Calculated properties

Crystal  Space group  Case  Functional  Remark  Result
beta-Si3N4  P63/m  interstitial Pt, net spin 0 μB at charge 0 and 1 μB at charge -1  r²SCAN  one charge is never the lowest (negative U)  mass-weighted displacement ΔQ between the charge states (0/-1) 1.75 amu^½ Å; largest displacement of an atom between the charge states (0/-1) 0.18 Å
an O vacancy near the interface of SiO2 on the polar faces of 4H-SiC  -  1.7 Å into the amorphous SiO2 from interface 2, the C face, (000-1), of 4H-SiC against SiO2, at a site bonded to 2 Si  HSE06  one site in one model; this method missed its lab check; includes rebonding  mass-weighted displacement ΔQ between the charge states (0/-1) 12.2 amu^½ Å
zinc-blende Si0.5Ge0.5  No. 216  silicon vacancy (VSi), ordered alloy, total magnetic moment 3 μB for q = -1 and 2 μB for q = -2  HISS  the spin is unsure  mass-weighted displacement ΔQ between the charge states (-1/-2) 2.83 amu^½ Å; largest displacement of an atom between the charge states (-1/-2) 0.19 Å
interstitial H near the interface of amorphous HfO2 on amorphous InGaZnO4  -  1.0 Å into the amorphous InGaZnO4 from interface 2, bonded to 1 O at charge +1, bonded to 1 Hf + 1 In at charge -1  HSE06  one site in one model; one charge is only metastable; includes a wider rearrangement of the stack; this method missed its lab check; includes rebonding  mass-weighted displacement ΔQ between the charge states (+1/-1) 13.3 amu^½ Å
Si (silicon)  -  gold-indium pair (AuSi–InSi), N↑ − N↓ equivalent to 1 μB at q = +1 and 2 μB at q = 0  r²SCAN  the spin is unsure; depends on the cell's size  mass-weighted displacement ΔQ between the charge states (+1/0) 0.94 amu^½ Å; largest displacement of an atom between the charge states (+1/0) 0.05 Å
low quartz (silica)  -  silicon vacancy (VSi), N↑ − N↓ equivalent to 0 μB at q = -2 and 1 μB at q = -3  r²SCAN  an unsure charge correction  mass-weighted displacement ΔQ between the charge states (-2/-3) 8.23 amu^½ Å; largest displacement of an atom between the charge states (-2/-3) 1.23 Å
interstitial H near the interface of amorphous Al2O3 on amorphous InGaZn4O7  -  1.5 Å into the amorphous Al2O3 from interface 2, bonded to 1 O at charge +1, bonded to 2 Al at charge -1  HSE06  one site in one model; a metastable level; this method missed its lab check; includes rebonding  mass-weighted displacement ΔQ between the charge states (0/-1) 4.0 amu^½ Å
monoclinic gallium oxide  -  oxygen vacancy (VO), O sublattice position coordinated by 3 Ga atoms, mean separation 1.91 Å, total spin magnetization 1 μB (charge state +1), 0 μB (charge state 0), metastable state of the 0 defect  r²SCAN  one charge is never the lowest (negative U)  mass-weighted displacement ΔQ between the charge states (+1/0) 3.85 amu^½ Å; largest displacement of an atom between the charge states (+1/0) 0.31 Å
m-hafnium oxide  -  niobium-vacancy pair (NbHf–VO), 4-fold Hf-coordinated O site, mean distance 2.20 Å, total magnetic moment 0 μB for q = +1 and 1 μB for q = 0  r²SCAN  -  mass-weighted displacement ΔQ between the charge states (+1/0) 1.81 amu^½ Å; largest displacement of an atom between the charge states (+1/0) 0.11 Å
oxygen vacancy near the SiO2/GaN(1-100) interface  -  distance to interface 2 = 1.4 Å, in a-SiO2, Si coordination number 2  HSE06  one site in one model; this method missed its lab check; includes rebonding  mass-weighted displacement ΔQ between the charge states (+2/0) 13.5 amu^½ Å
GaN (gallium nitride)  -  platinum substitutional on gallium (PtGa), N↑ − N↓ equivalent to 1 μB at q = +2 and 2 μB at q = +1  HSE06  -  mass-weighted displacement ΔQ between the charge states (+2/+1) 1.78 amu^½ Å; largest displacement of an atom between the charge states (+2/+1) 0.13 Å
oxygen vacancy near the Al2O3/GaN(0001) interface  -  amorphous Al2O3 side of interface 1, 0.8 Å in, GaN Ga face (0001), bonded to 2 Al + 1 Ga  HSE06  one site in one model; a lower structure may be missing; this method missed its lab check; includes rebonding  mass-weighted displacement ΔQ between the charge states (+2/0) 12.5 amu^½ Å
monoclinic zirconia  No. 14  calcium substitutional on zirconium (CaZr), N↑ − N↓ equivalent to 0 μB at q = 0 and 1 μB at q = -1  DD-r2SCAN  one charge is never the lowest (negative U)  mass-weighted displacement ΔQ between the charge states (0/-1) 6.93 amu^½ Å; largest displacement of an atom between the charge states (0/-1) 1.38 Å
MgO  Fm-3m  P on O's site, net spin 0 μB at charge +5 and 1 μB at charge +4  HISS  it has rearranged away from the named sites; one charge is never the lowest (negative U); an unsure charge correction  mass-weighted displacement ΔQ between the charge states (+5/+4) 6.64 amu^½ Å; largest displacement of an atom between the charge states (+5/+4) 0.71 Å
4H-silicon carbide  No. 186  interstitial iridium atom (Ir_i), N↑ − N↓ equivalent to 0 μB at q = +3 and 1 μB at q = +2  r²SCAN  one charge is never the lowest (negative U)  mass-weighted displacement ΔQ between the charge states (+3/+2) 1.25 amu^½ Å; largest displacement of an atom between the charge states (+3/+2) 0.11 Å
AlN (aluminum nitride)  -  beryllium-vacancy pair (BeAl–VAl), N↑ − N↓ equivalent to 0 μB at q = -2 and 1 μB at q = -3  r²SCAN  the spin is unsure; may be a broken-symmetry spin state; the pair isn't bound at some charges  mass-weighted displacement ΔQ between the charge states (-2/-3) 1.16 amu^½ Å; largest displacement of an atom between the charge states (-2/-3) 0.13 Å
alpha-alumina  No. 167  interstitial hydrogen atom (H_i), N↑ − N↓ equivalent to 1 μB at q = 0 and 0 μB at q = -1  r²SCAN  one charge is never the lowest (negative U)  mass-weighted displacement ΔQ between the charge states (0/-1) 2.52 amu^½ Å; largest displacement of an atom between the charge states (0/-1) 0.28 Å
Si2N2O  Cmc21  vacancy of Si, net spin 1 μB at charge -1 and 0 μB at charge -2, in a metastable form at charge -2  r²SCAN  one charge is never the lowest (negative U)  mass-weighted displacement ΔQ between the charge states (-1/-2) 1.51 amu^½ Å; largest displacement of an atom between the charge states (-1/-2) 0.15 Å
InGaZnO4  P2/m  Al on Ga's site next to a vacancy of O, with its cations ordered, on the O site with 2 Ga + 2 Zn neighbours at a mean 1.99 Å, net spin 1 μB at charge +1 and 0 μB at charge 0, in a metastable form at charge +1  HSE06  one charge is never the lowest (negative U); the pair isn't bound at some charges  mass-weighted displacement ΔQ between the charge states (+1/0) 4.70 amu^½ Å; largest displacement of an atom between the charge states (+1/0) 0.28 Å
near-interfacial H_i defect in an a-HfO2/a-InGaZn4O7 stack  -  depth of 6.4 Å in amorphous InGaZn4O7 from interface 2, 1 O neighbor(s) in charge state +1, 1 Ga neighbor(s) in charge state -1  HSE06  one site in one model; one charge is only metastable; this method missed its lab check; includes rebonding  mass-weighted displacement ΔQ between the charge states (+1/-1) 18.8 amu^½ Å
nitrogen vacancy near the Si3N4/Si(001) interface  -  distance to interface 1 = 3.2 Å, in a-Si3N4, Si coordination number 3  HSE06  one site in one model; the defect moves or rebonds away from this site; this method missed its lab check; includes rebonding  mass-weighted displacement ΔQ between the charge states (+1/-1) 8.8 amu^½ Å
HfSiO4  I41/amd  vacancy of Hf, net spin 0 μB at charge 0 and 1 μB at charge -1  DD-r2SCAN  one charge is never the lowest (negative U)  mass-weighted displacement ΔQ between the charge states (0/-1) 6.23 amu^½ Å; largest displacement of an atom between the charge states (0/-1) 0.88 Å
diamond (carbon)  -  substitutional hafnium (HfC), N↑ − N↓ equivalent to 1 μB at q = +1 and 0 μB at q = 0  r²SCAN  -  mass-weighted displacement ΔQ between the charge states (+1/0) 1.57 amu^½ Å; largest displacement of an atom between the charge states (+1/0) 0.11 Å
near-interfacial H_i defect in an a-Al2O3/a-InGaZnO4 stack  -  depth of 0.1 Å in amorphous Al2O3 from interface 2, 1 O neighbor(s) in charge state +1, 1 Ga neighbor(s) in charge state -1  HSE06  one site in one model; one charge is only metastable; its depth differs with its charge; this method missed its lab check; includes rebonding  mass-weighted displacement ΔQ between the charge states (+1/-1) 12.9 amu^½ Å
O DB with three Hf back bonds near the amorphous HfO2/monolayer MoS2 interface  -  1.5 Å into the a-HfO2 from interface 2  HSE06+D3(BJ)  one site in one model; a metastable level; the defect moves or rebonds away from this site; this method missed its lab check; includes rebonding  mass-weighted displacement ΔQ between the charge states (+1/0) 5.0 amu^½ Å
bixbyite indium oxide  No. 206  sulfur substitutional on oxygen (SO), N↑ − N↓ equivalent to 0 μB at q = +2 and 1 μB at q = +1  HSE06  one charge is never the lowest (negative U)  mass-weighted displacement ΔQ between the charge states (+2/+1) 5.06 amu^½ Å; largest displacement of an atom between the charge states (+2/+1) 0.44 Å
c-boron arsenide  -  cobalt substitutional on boron (CoB), N↑ − N↓ equivalent to 2 μB at q = 0 and 3 μB at q = -1  r²SCAN  -  mass-weighted displacement ΔQ between the charge states (0/-1) 1.09 amu^½ Å; largest displacement of an atom between the charge states (0/-1) 0.05 Å
near-interfacial H_i defect in an a-SiO2/a-InGaZnO4 stack  -  depth of 5.7 Å in amorphous SiO2 from interface 1, 1 O neighbor(s) in charge state +1, 1 Si neighbor(s) in charge state -1  HSE06  one site in one model; one charge is only metastable; its depth differs with its charge; this method missed its lab check; includes rebonding  mass-weighted displacement ΔQ between the charge states (+1/0) 6.6 amu^½ Å
O vacancy near the SiO2/Si0.75Ge0.25(110) interface, with Si0.75Ge0.25 strained to Si  -  distance to interface 2 = 5.5 Å, in a-SiO2, Si coordination number 2  HSE06  one site in one model; one charge is only metastable; this method missed its lab check; includes rebonding  mass-weighted displacement ΔQ between the charge states (+1/0) 13.7 amu^½ Å